First-principles data

## strontium fluoroberyllate (Pna2_1)
r2SCAN, of the electrons alone, at long wavelengths results
index of refraction (n): 1.454
birefringence Δn: 0.010

## thallium strontium oxide Tl2SrO2 (P-3m1)
r2SCAN, of the electrons alone, at long wavelengths results
index of refraction (n): 2.470
birefringence Δn: 0.193

## Tl(CN)2 (I41/a)
r2SCAN, of the electrons alone, at long wavelengths results
index of refraction (n): 1.634
birefringence Δn: 0.006

## strontium magnesium arsenide SrMg2As2 (I4/mmm)
r2SCAN, of the electrons alone, at long wavelengths results
index of refraction (n): 2.923
birefringence Δn: 0.186

## cesium hafnium fluoride CsHfF5 (P4/mmm)
r2SCAN, of the electrons alone, at long wavelengths results
index of refraction (n): 1.412
birefringence Δn: 0.003

## sodium thioarsenite (P2_13)
r2SCAN, of the electrons alone, at long wavelengths results
index of refraction (n): 2.038
birefringence Δn: 0.000

## Na2Ca(CO3)2 (P1)
PBEsol, of the electrons alone results
index of refraction (n): 1.592
birefringence Δn: 0.171
lab value: Na2Ca(CO3)2 (natrofairchildite): refractive index = 1.525 (single crystal, at 589 nm, in the basal plane)

## germanium difluoride (P2_12_12_1)
r2SCAN, of the electrons alone, at long wavelengths results
index of refraction (n): 1.703
birefringence Δn: 0.047

## CuSc3SiS7 (P6_3)
r2SCAN, of the electrons alone, at long wavelengths results
index of refraction (n): 2.926
birefringence Δn: 0.070

## BaCu2GeS4 (I-42m)
r2SCAN, of the electrons alone, at long wavelengths results
index of refraction (n): 2.634
birefringence Δn: 0.245

## cesium potassium tantalum sulfide CsKTa2S6 (P1)
r2SCAN, of the electrons alone results
index of refraction (n): 2.173
birefringence Δn: 0.567

## Re3SnAs6 (Cmce)
r2SCAN, of the electrons alone, at long wavelengths results
index of refraction (n): 4.759
birefringence Δn: 0.048

## rubidium metaborate (Fd-3m)
r2SCAN, of the electrons alone, at long wavelengths results
index of refraction (n): 1.785
birefringence Δn: 0.000

## Nd14Ti15O39S12 (C2)
r2SCAN, of the electrons alone, at long wavelengths results
index of refraction (n): 2.445
birefringence Δn: 0.038

## lithium scandium selenide LiScSe2 (I4_1/amd)
r2SCAN, of the electrons alone, at long wavelengths results
index of refraction (n): 2.784
birefringence Δn: 0.078

## zirconia (Pnma)
r2SCAN, of the electrons alone, at long wavelengths results
index of refraction (n): 2.165
birefringence Δn: 0.083
lab value: ZrO2 (baddeleyite, P21/c): size of the birefringence = 0.07 (greatest minus least index); ZrO2 (phase not stated): refractive index = 2.2 (average index)